A Ti–Al defect pair (Ti$_{Hf}$–Al$_{Si}$) in zircon-type HfSiO$_4$ (in its lowest form at each charge) was studied in r2SCAN (remark: the supercell may bias an open shell's anisotropy; not checked against measurements), where its strain derivative of the defect formation energy, dE_f/dε, for biaxial tension in the (001) plane, q = +1, E$_F$ at the VBM equals 108 meV/%, its rate of change of the formation energy with uniaxial-stress tensile strain along [100], q = +1, Fermi energy at the valence band edge, lowest value over orientations equals 40 meV/% and its strain coefficient of the formation energy (tension positive) for uniaxial loading along [100] with free lateral relaxation, most positive over orientations, charge +1, Fermi level at E$_V$ equals 62 meV/%. Within HSE06, a Zr–Zn defect pair (Zr$_{Ga}$–Zn$_{Ga}$) in β-Ga$_2$O$_3$ (in its lowest form at each charge) (remark: the supercell may bias an open shell's anisotropy; not checked against measurements) is found to have a strain derivative of the defect formation energy, dE_f/dε, for biaxial tension in the (001) plane, q = +1, E$_F$ at the VBM of -250 meV/% and a rate of change of formation energy with axial tensile strain, stress applied along [100] only, charge +1, electron chemical potential at the valence band maximum of -77 meV/%. Within HSE06, a Li–Li defect pair (Li$_{Mg}$–Li$_{Mg}$) in MgO (Fm-3m) (in its lowest form at each charge) (remark: the supercell may bias an open shell's anisotropy; not checked against measurements) is found to have a minimum dE_f/dε over defect orientations for biaxial tensile strain in the (001) plane, q = -1, E$_F$ at the VBM of -12 meV/%, an upper bound over defect orientations of the formation energy change per unit tensile biaxial strain in the (001) plane, charge -1, Fermi level at VBM of -11 meV/%, a rate of change of the formation energy with uniaxial-stress tensile strain along [110], q = -1, Fermi energy at the valence band edge, lowest value over orientations of -37 meV/% and a strain coefficient of the formation energy (tension positive) for uniaxial loading along [110] with free lateral relaxation, most positive over orientations, charge -1, Fermi level at E$_V$ of 25 meV/%. Within HSEsol, a Sc–F defect pair (Sc$_{Hf}$–F$_{O}$) in monoclinic HfO$_2$ (in its lowest form at each charge) (remark: the supercell may bias an open shell's anisotropy; not checked against measurements) is found to have a strain derivative of the defect formation energy, dE_f/dε, for biaxial tension in the (001) plane, q = -1, E$_F$ at the VBM of -29 meV/% and a rate of change of formation energy with axial tensile strain, stress applied along [100] only, charge -1, electron chemical potential at the valence band maximum of -84 meV/%. A Zr–Zr defect pair (Zr$_{Al}$–Zr$_{Al}$) in α-Al$_2$O$_3$ (in its lowest form at each charge) was studied in DD-r2SCAN (remark: the supercell may bias an open shell's anisotropy; not checked against measurements), where its strain derivative of the defect formation energy, dE_f/dε, for biaxial tension in the (001) plane, q = +1, E$_F$ at the VBM equals -634 meV/% and its rate of change of formation energy with axial tensile strain, stress applied along [100] only, charge +1, electron chemical potential at the valence band maximum equals -224 meV/%. Within HSEsol, a H–vacancy defect pair (H$_{i}$–v$_{Si}$) in α-quartz SiO$_2$ (in its lowest form at each charge) (remark: the supercell may bias an open shell's anisotropy; depends on the cell's size; not checked against measurements) is found to have a strain derivative of the defect formation energy, dE_f/dε, for biaxial tension in the (001) plane, q = +1, E$_F$ at the VBM of -46 meV/%, a rate of change of the formation energy with uniaxial-stress tensile strain along [100], q = +1, Fermi energy at the valence band edge, lowest value over orientations of -85 meV/% and a strain coefficient of the formation energy (tension positive) for uniaxial loading along [100] with free lateral relaxation, most positive over orientations, charge +1, Fermi level at E$_V$ of 29 meV/%. A Ti–Sr defect pair (Ti$_{Zr}$–Sr$_{Zr}$) in baddeleyite (ZrO$_2$) (in its lowest form at each charge) was studied in DD-r2SCAN (remark: the pair may not be bound; the supercell may bias an open shell's anisotropy; not checked against measurements), where its strain derivative of the defect formation energy, dE_f/dε, for biaxial tension in the (001) plane, q = -3, E$_F$ at the VBM equals -283 meV/% and its rate of change of formation energy with axial tensile strain, stress applied along [100] only, charge -3, electron chemical potential at the valence band maximum equals -198 meV/%. Within HSE06, a H–Y defect pair (H$_{i}$–Y$_{Hf}$) in ordered Hf$_{0.5}$Zr$_{0.5}$O$_2$ (Pc) (an ordered alloy, in its lowest form at each charge) (remark: the supercell may bias an open shell's anisotropy; not checked against measurements) is found to have a strain derivative of the defect formation energy, dE_f/dε, for biaxial tension in the (001) plane, q = +1, E$_F$ at the VBM of -148 meV/% and a rate of change of formation energy with axial tensile strain, stress applied along [100] only, charge +1, electron chemical potential at the valence band maximum of -28 meV/%.